Simulation summary

Q: What does r2SCAN+rVV10 give for glassy Hf0.88Y0.12O1.94 (remark: a learned potential made the glass)?
A: The Cahill-Pohl minimum thermal conductivity at 300 K is 0.91 W/(m·K), the high-temperature limit of the Cahill-Pohl minimum thermal conductivity is 1.0 W/(m·K), the vL is 4.79 km s⁻¹ and the shear wave velocity is 2.49 km s⁻¹.

Task: estimate the r2SCAN+rVV10 result for glassy Ga0.2Ge0.18Se0.12S0.5 (remark: a learned potential made the glass; its conductivities tend to be high).
Answer: Cahill-Pohl minimum thermal conductivity at 300 K 0.42 W/(m·K), high-temperature limit of the Cahill-Pohl minimum thermal conductivity 0.44 W/(m·K), vL 3.18 km s⁻¹ and shear wave velocity 1.80 km s⁻¹

Q: What does r2SCAN+rVV10 give for glassy SiAlOxNy (Si:Al = 56:44, O:N = 91:9) (remark: a learned potential made the glass)?
A: The Cahill-Pohl minimum thermal conductivity at 300 K is 1.2 W/(m·K), the high-temperature limit of the Cahill-Pohl minimum thermal conductivity is 1.5 W/(m·K), the vL is 6.82 km s⁻¹ and the shear wave velocity is 3.93 km s⁻¹.

Task: estimate the r2SCAN+rVV10 result for amorphous Al41Hf34Si25 oxide (remark: a learned potential made the glass).
Answer: Cahill-Pohl minimum thermal conductivity at 300 K 1.1 W/(m·K), high-temperature limit of the Cahill-Pohl minimum thermal conductivity 1.2 W/(m·K), vL 5.53 km s⁻¹ and shear wave velocity 3.05 km s⁻¹

Task: estimate the r2SCAN+rVV10 result for glassy Sb0.18Te0.31Se0.51 (remark: a learned potential made the glass; its conductivities tend to be high).
Answer: Cahill-Pohl minimum thermal conductivity at 300 K 0.24 W/(m·K), high-temperature limit of the Cahill-Pohl minimum thermal conductivity 0.25 W/(m·K), vL 2.19 km s⁻¹ and shear wave velocity 1.15 km s⁻¹

Task: estimate the r2SCAN+rVV10 result for glassy ZrYSiOxNy (Zr:Y:Si = 67:26:7, O:N = 64:36) (remark: a learned potential made the glass).
Answer: Cahill-Pohl minimum thermal conductivity at 300 K 1.0 W/(m·K), high-temperature limit of the Cahill-Pohl minimum thermal conductivity 1.2 W/(m·K), vL 5.74 km s⁻¹ and shear wave velocity 3.00 km s⁻¹

Q: What does r2SCAN+rVV10 give for glassy Si–C–N (45 at.% Si, 25 at.% C and 30 at.% N, density 2.381 g/cm³) (remark: a learned potential made the glass)?
A: The Cahill-Pohl minimum thermal conductivity at 300 K is 1.4 W/(m·K), the high-temperature limit of the Cahill-Pohl minimum thermal conductivity is 2.0 W/(m·K), the vL is 9.23 km s⁻¹ and the shear wave velocity is 5.86 km s⁻¹.

Q: What does r2SCAN+rVV10 give for glassy Si0.63Al0.27B0.1O1.815 (remark: a learned potential made the glass)?
A: The Cahill-Pohl minimum thermal conductivity at 300 K is 1.1 W/(m·K), the high-temperature limit of the Cahill-Pohl minimum thermal conductivity is 1.3 W/(m·K), the vL is 6.06 km s⁻¹ and the shear wave velocity is 3.56 km s⁻¹.

Task: estimate the r2SCAN+rVV10 result for glassy Ti0.82Ba0.18O1.82 (remark: a learned potential made the glass).
Answer: Cahill-Pohl minimum thermal conductivity at 300 K 1.0 W/(m·K), high-temperature limit of the Cahill-Pohl minimum thermal conductivity 1.2 W/(m·K), vL 5.54 km s⁻¹ and shear wave velocity 2.99 km s⁻¹

Q: What does r2SCAN+rVV10 give for glassy Si0.5Ba0.25P0.25O1.875 (remark: a learned potential made the glass)?
A: The Cahill-Pohl minimum thermal conductivity at 300 K is 0.76 W/(m·K), the high-temperature limit of the Cahill-Pohl minimum thermal conductivity is 0.81 W/(m·K), the vL is 4.23 km s⁻¹ and the shear wave velocity is 2.35 km s⁻¹.

Task: estimate the r2SCAN+rVV10 result for glassy Ge0.14As0.2Se0.66 (remark: a learned potential made the glass; its conductivities tend to be high).
Answer: Cahill-Pohl minimum thermal conductivity at 300 K 0.24 W/(m·K), high-temperature limit of the Cahill-Pohl minimum thermal conductivity 0.24 W/(m·K), vL 2.05 km s⁻¹ and shear wave velocity 1.09 km s⁻¹

Q: What does r2SCAN+rVV10 give for glassy Hf0.55Zr0.45Ox (remark: a learned potential made the glass)?
A: The Cahill-Pohl minimum thermal conductivity at 300 K is 0.97 W/(m·K), the high-temperature limit of the Cahill-Pohl minimum thermal conductivity is 1.1 W/(m·K), the vL is 5.19 km s⁻¹ and the shear wave velocity is 2.71 km s⁻¹.

Q: What does r2SCAN+rVV10 give for glassy Sn0.76Mg0.19Ga0.05O1.785 (remark: a learned potential made the glass)?
A: The Cahill-Pohl minimum thermal conductivity at 300 K is 0.98 W/(m·K), the high-temperature limit of the Cahill-Pohl minimum thermal conductivity is 1.1 W/(m·K), the vL is 5.33 km s⁻¹ and the shear wave velocity is 2.71 km s⁻¹.

Task: estimate the r2SCAN+rVV10 result for glassy BaO–Bi2O3–SiO2 (32.9 mol% BaO, 13.3 mol% Bi2O3, 53.8 mol% SiO2) (remark: a learned potential made the glass).
Answer: Cahill-Pohl minimum thermal conductivity at 300 K 0.64 W/(m·K), high-temperature limit of the Cahill-Pohl minimum thermal conductivity 0.68 W/(m·K), vL 3.81 km s⁻¹ and shear wave velocity 2.01 km s⁻¹

Q: What does r2SCAN+rVV10 give for glassy Sn0.67Zn0.33O1.67 (remark: a learned potential made the glass)?
A: The Cahill-Pohl minimum thermal conductivity at 300 K is 0.96 W/(m·K), the high-temperature limit of the Cahill-Pohl minimum thermal conductivity is 1.1 W/(m·K), the vL is 5.20 km s⁻¹ and the shear wave velocity is 2.66 km s⁻¹.

Task: estimate the r2SCAN+rVV10 result for glassy Al0.61Zr0.32Nb0.07O1.73 (remark: a learned potential made the glass).
Answer: Cahill-Pohl minimum thermal conductivity at 300 K 1.2 W/(m·K), high-temperature limit of the Cahill-Pohl minimum thermal conductivity 1.5 W/(m·K), vL 6.71 km s⁻¹ and shear wave velocity 3.55 km s⁻¹